{"formula": "monoclinic barium aluminum telluride (Ba2AlTe4)", "sg": "P21/m", "xc": "r²SCAN+rVV10", "bulk modulus [GPa]": 30}
{"formula": "pyrochlore Sm2Zr2O7", "xc": "r²SCAN, harmonic", "min ω_opt(Γ) (r2SCAN, < 0 if imaginary) [cm^-1]": 42, "r2SCAN wavenumber of the highest optical mode at Γ excluding the non-analytical term [cm^-1]": 763, "lowest r2SCAN phonon frequency at zone-boundary points q = G/2 (negative if imaginary) [cm^-1]": 43, "frequency of the leading phonon instability in r²SCAN (negative, 0 if no mode is unstable) [cm^-1]": 0, "highest phonon frequency calculated with r2SCAN [cm^-1]": 774, "average phonon frequency (r2SCAN) [cm^-1]": 320}
{"formula": "TiP-type ZrAs(10-11) surface", "sg": "P63/mmc", "xc": "r²SCAN+rVV10", "γ_surf [J/m^2]": 1.58}
{"formula": "monoclinic ordered ZnGeAs0.5P1.5", "sg": "C2", "xc": "hybrid DFT (HSE06)", "valence-band N_v*K* at the HSE06 level": 1.0, "minimum effective mass of holes over all directions at the HSE06 level [mₑ]": 0.35, "largest eigenvalue of the HSE06 hole effective mass tensor [mₑ]": 0.46, "minimum same-k energy spacing between the topmost valence band and the next near the valence band maximum in HSE06 [eV]": 0.06, "assured HSE06 complexity factor for holes": 1.0, "assured DOS mass m_d* for holes from HSE06 [mₑ]": 0.41}
{"formula": "triclinic intermetallic Tc3Mn4Ga2", "sg": "P-1", "xc": "DFT (r2SCAN)", "rigidity modulus [GPa]": 58, "elastic modulus [GPa]": 153}
{"formula": "1T-PdS2", "sg": "P-3m1", "observed": "PdS2 (phase not stated): density 4.92 g/cm³ (phase prepared at 63 kbar, 1450 C, pycnometry)", "xc": "DFT (r2SCAN)", "ρ_calc [g/cc]": 4.77, "energy relative to competing phases [meV atom⁻¹]": 109, "cohesive energy per atom [eV atom⁻¹]": 3.57}
{"formula": "CuIn3Se5", "sg": "P1", "xc": "DFT (r2SCAN)", "ΔH_f [eV atom⁻¹]": -0.63}
{"formula": "monoclinic Ba2CuO2I", "sg": "P21/m", "xc": "r²SCAN+rVV10", "self-trapped hole level depth [eV]": 1.06, "self-trapping energy E_ST of a hole [eV]": 0.47}
{"formula": "orthorhombic rubidium chromium oxide (Rb2CrO4)", "sg": "Pnma", "case": "(001) slab", "xc": "DFT (r2SCAN)", "adsorption energy of intact H2 (r²SCAN) [eV]": -0.06}
{"formula": "orthorhombic intermetallic ScRhZn(130) surface", "sg": "Cmcm", "xc": "RPA, on RPBE's structures", "adsorption energy ΔE_ads of H at the random-phase approximation (RPA) level [eV]": -0.52}
{"formula": "rhombohedral Sc3AsTe2", "sg": "R-3m", "xc": "r²SCAN+rVV10", "ρ_calc [g/cc]": 5.49, "energy relative to competing phases [meV atom⁻¹]": 6, "cohesive energy per atom [eV atom⁻¹]": 4.95, "N(E_F) [per eV per atom]": 0.70}
{"formula": "AgCd2AlTe4", "sg": "I-42m", "case": "temperature: 300, carriers: electrons, doping: 19", "xc": "DFT (r2SCAN)", "longitudinal elastic constant supplied to AMSET [GPa]": 64}